Simulation summary

When CsYH4 (P4/mbm) is calculated with r2SCAN, the magnetic moment per atom is 0.0 μ_B/atom.
We ran r2SCAN on LiHfRh4Ga2 (P4/mmm) and found that its magnetic moment per atom is 0.0 μ_B/atom.
We ran r2SCAN+U on LiCa3Fe12Ti16O48 (Cm) and found that its magnetic moment per atom is 0.2 μ_B/atom.
We ran r2SCAN on ordered Cu2Te0.5Se0.5 (P3m1) and found that its magnetic moment per atom is 0.0 μ_B/atom.
We ran r2SCAN+rVV10 on PdHf2Te4 (P-3m1) and found that its magnetic moment per atom is 0.0 μ_B/atom.
We ran r2SCAN on MnAlSi (C2/c) and found that its magnetic moment per atom is 0.0 μ_B/atom.
We ran r2SCAN on W2ReRh3 (Pmma) and found that its magnetic moment per atom is 0.0 μ_B/atom.
When GaClF2 (P4212) is calculated with HSE06+D3, the magnetic moment per atom is 0.0 μ_B/atom.
We ran r2SCAN on Ba2Ta2O7 (Fd-3m) and found that its magnetic moment per atom is 0.0 μ_B/atom.
When Os2ZnGa2 (I4/mmm) is calculated with r2SCAN (remark: the magnetic order is undecided), the magnetic moment per atom is 0.0 μ_B/atom.
When Cs2NaInBi2 (Ibam) is calculated with r2SCAN+rVV10, the magnetic moment per atom is 0.0 μ_B/atom.
When ordered Ta0.5Nb0.5S2 (Pm) is calculated with r2SCAN+rVV10, the magnetic moment per atom is 0.0 μ_B/atom.
When FeTeSe (P212121) is calculated with r2SCAN, the magnetic moment per atom is 0.0 μ_B/atom.
We ran HSEsol on ordered Ba0.5Ca0.5H2 (P4/nmm) and found that its magnetic moment per atom is 0.0 μ_B/atom.
We ran r2SCANh on Lu12AuTa3O28 (P2) and found that its magnetic moment per atom is 0.0 μ_B/atom.
When MgZn2Cl6 (C2/c) is calculated with r2SCAN+rVV10, the magnetic moment per atom is 0.0 μ_B/atom.
When MnTiO4 (Cmmm) is calculated with HSE06, the magnetic moment per atom is 0.0 μ_B/atom.
We ran r2SCAN on MoO3 (Pcca) and found that its magnetic moment per atom is 0.0 μ_B/atom.
We ran r2SCAN on stannite Cu2ZnSiTe4 and found that its magnetic moment per atom is 0.0 μ_B/atom.
When Ta3Co16 (R3) is calculated with r2SCAN, the magnetic moment per atom is 1.2 μ_B/atom.
We ran r2SCAN+rVV10 on InTa3S6 (R32) and found that its magnetic moment per atom is 0.0 μ_B/atom.
When BaTiF6 (R-3m) is calculated with r2SCAN, the magnetic moment per atom is 0.0 μ_B/atom.
We ran r2SCAN on NaPbNi2Te2 (P63/mmc) and found that its magnetic moment per atom is 0.0 μ_B/atom.
We ran PBEsol on Li2B4N5H (Pnma) and found that its magnetic moment per atom is 0.0 μ_B/atom.